Simulation summary

| crystal | symmetry | method | result |
|---|---|---|---|
| lanthanum thorium selenide LaThSe2 | R-3m | r²SCAN+rVV10 | electronic density of states N(E_F) with SO coupling 0.66 per eV per atom |
| hafnium tantalum aluminum carbide Hf4Ta2Al3C3 | C2/c | DFT-r2SCAN | electronic density of states N(E_F) with SO coupling 0.28 per eV per atom; cohesive energy with SOC 6.80 eV per atom |